First-principles data

LDA run on monoclinic KAsF4 (C2) (remark: doubtful: it includes the strain energy of another functional's geometry) finished: ΔHf = -2.6 eV atom⁻¹